1. CmBS3 (No. 33): r2SCAN nearest neighbours (B–S) 1.80 Å, nearest neighbours (Cm–S) 2.87 Å
2. Cu3Pd6Mn (No. 11): r2SCAN nearest neighbours (Pd–Cu) 2.57 Å, nearest neighbours (Mn–Pd) 2.68 Å, nearest neighbours (Pd–Pd) 2.69 Å
3. In2ZnPd3 (No. 123): r2SCAN nearest neighbours (Pd–Zn) 2.68 Å, nearest neighbours (Pd–In) 2.80 Å
4. NaCl-type SnSb: r2SCAN+rVV10 nearest neighbours (Sn–Sb) 3.05 Å
5. RhCoNb2 (No. 123): r2SCAN nearest neighbours (Nb–Co) 2.74 Å, nearest neighbours (Nb–Rh) 2.74 Å
6. ZrTiSi2Se2 (P4mm): r2SCAN nearest neighbours (Si–Si) 2.48 Å, nearest neighbours (Ti–Si) 2.67 Å, nearest neighbours (Ti–Se) 2.68 Å, nearest neighbours (Zr–Se) 2.73 Å
7. Sr3C3H2 (Cmcm): r2SCAN nearest neighbours (C–C) 1.33 Å, nearest neighbours (Sr–H) 2.55 Å
8. K4AgMg3F12 (Im-3m): r2SCAN nearest neighbours (Mg–F) 1.92 Å, nearest neighbours (Ag–F) 2.16 Å, nearest neighbours (K–F) 2.89 Å
9. FeRu2(CO)6Cl6·8H2O (No. 2): r2SCAN+U+rVV10 nearest neighbours (H–O) 0.96 Å, nearest neighbours (C–O) 1.14 Å, nearest neighbours (Ru–C) 1.87 Å, nearest neighbours (Fe–O) 2.10 Å, nearest neighbours (H–Cl) 2.16 Å, nearest neighbours (Ru–Cl) 2.42 Å
10. C12H10CoN4O6V2 (No. 2): r2SCAN+rVV10 nearest neighbours (C–H) 1.07 Å, nearest neighbours (C–N) 1.32 Å, nearest neighbours (C–C) 1.36 Å, nearest neighbours (V–O) 1.62 Å, nearest neighbours (Co–O) 1.94 Å
11. NiSnTe4 (P2/m): r2SCAN+rVV10 nearest neighbours (Ni–Te) 2.55 Å, nearest neighbours (Sn–Te) 2.94 Å
12. PuNpK2N4 (No. 10): r2SCAN nearest neighbours (Np–N) 2.13 Å, nearest neighbours (Pu–N) 2.33 Å, nearest neighbours (K–N) 2.89 Å
13. Rb2CoMnS4 (Fddd): r2SCAN+rVV10 nearest neighbours (Co–S) 2.21 Å, nearest neighbours (Mn–S) 2.22 Å, nearest neighbours (Rb–S) 3.38 Å
14. Na2CdMoF8 (C2/m): r2SCAN+U nearest neighbours (Mo–F) 1.94 Å, nearest neighbours (Cd–F) 2.06 Å, nearest neighbours (Na–F) 2.22 Å
15. Ir4Yb3Ge13 (No. 223): r2SCAN nearest neighbours (Ir–Ge) 2.49 Å, nearest neighbours (Ge–Ge) 2.56 Å, nearest neighbours (Yb–Ge) 3.14 Å
16. CrSb(PO4)2 (P21/m): r2SCAN+U nearest neighbours (P–O) 1.48 Å, nearest neighbours (Cr–O) 1.93 Å, nearest neighbours (Sb–O) 2.01 Å
17. ordered CuGa0.5Al0.5 (No. 59): r2SCAN nearest neighbours (Cu–Ga) 2.56 Å, nearest neighbours (Cu–Al) 2.58 Å
18. NiMn3Mo2 (No. 194): r2SCAN nearest neighbours (Mn–Mn) 2.37 Å, nearest neighbours (Mn–Ni) 2.42 Å, nearest neighbours (Mo–Mn) 2.82 Å
19. Mo2P3 (No. 12): r2SCAN nearest neighbours (P–P) 2.22 Å, nearest neighbours (Mo–P) 2.41 Å
20. La2RuAgGa (P21/m): r2SCAN nearest neighbours (Ru–Ga) 2.48 Å, nearest neighbours (Ag–Ga) 2.65 Å, nearest neighbours (La–Ru) 2.80 Å
21. FrSeH (No. 87): r2SCAN+rVV10 nearest neighbours (H–Se) 1.48 Å, nearest neighbours (Fr–Se) 3.80 Å
22. MnTi6Se2 (No. 189): r2SCAN nearest neighbours (Ti–Mn) 2.42 Å, nearest neighbours (Ti–Se) 2.65 Å
23. NpSr3Na2O6 (No. 12): r2SCAN nearest neighbours (Np–O) 2.28 Å, nearest neighbours (Sr–O) 2.46 Å, nearest neighbours (Na–O) 2.54 Å
24. Pd6BaO12 (No. 12): r2SCAN nearest neighbours (Pd–O) 1.98 Å, nearest neighbours (Ba–O) 2.73 Å